Computed values

We ran detailed balance with unit sticking on optB88-vdW//rev-vdW-DF2 on cyclo[C(CHCH3)CHCHCHCH]/Ni2Al3(10-11) adsorption system (Al-terminated surface) (remark: the same calculation in rev-vdW-DF2 missed its lab check on binding energies) and found that its log10 of the desorption rate constant in s⁻¹ at 200 °C is -11.7, its log10 of the desorption rate constant in s⁻¹ at 300 °C is -6.5 and its log10 of the desorption rate constant in s⁻¹ at 400 °C is -2.8. We ran detailed balance with unit sticking on r2SCAN+rVV10//rev-vdW-DF2 on CpH adsorbed on Al/Cu-terminated θ-CuAl2(101) (remark: the same calculation in rev-vdW-DF2 missed its lab check on binding energies) and found that its log10 of the desorption rate constant in s⁻¹ at 200 °C is 8.5, its log10 of the desorption rate constant in s⁻¹ at 300 °C is 10.1 and its log10 of the desorption rate constant in s⁻¹ at 400 °C is 11.2. When RhCl(PF3)2 adsorbed on the Rh(100) surface is calculated with detailed balance with unit sticking on optB88-vdW//rev-vdW-DF2 (remark: the same calculation in rev-vdW-DF2 missed its lab check on binding energies; a bond is so stretched that an adsorbate may be little more than its pieces; some starts fell apart, so it may be short-lived), the log10 of the desorption rate constant in s⁻¹ at 200 °C is -24.5, the log10 of the desorption rate constant in s⁻¹ at 300 °C is -17.3 and the log10 of the desorption rate constant in s⁻¹ at 400 °C is -12.2. We ran detailed balance with unit sticking on r2SCAN+rVV10//rev-vdW-DF2 on adsorbed HCHO on the Al-terminated ZrAl3(110) slab in the D0₂₃ structure (remark: the same calculation in rev-vdW-DF2 missed its lab check on binding energies) and found that its log10 of the desorption rate constant in s⁻¹ at 200 °C is -3.3, its log10 of the desorption rate constant in s⁻¹ at 300 °C is 0.1 and its log10 of the desorption rate constant in s⁻¹ at 400 °C is 2.5. When CH3CHCH2 on the mixed aluminum/ruthenium-terminated RuAl (110) surface is calculated with detailed balance with unit sticking on optB88-vdW//rev-vdW-DF2 (remark: the same calculation in rev-vdW-DF2 missed its lab check on binding energies), the log10 of the desorption rate constant in s⁻¹ at 200 °C is 4.2, the log10 of the desorption rate constant in s⁻¹ at 300 °C is 6.5 and the log10 of the desorption rate constant in s⁻¹ at 400 °C is 8.1. When Al(dmap)(CH3)2 adsorbed on Al/Cu-terminated η2-CuAl(001) (axes b < c < a) (dmap: 1-dimethylamino-2-propoxide) is calculated with detailed balance with unit sticking on rev-vdW-DF2 (remark: this method missed its lab check on binding energies), the log10 of the desorption rate constant in s⁻¹ at 200 °C is -0.1, the log10 of the desorption rate constant in s⁻¹ at 300 °C is 3.2 and the log10 of the desorption rate constant in s⁻¹ at 400 °C is 5.6.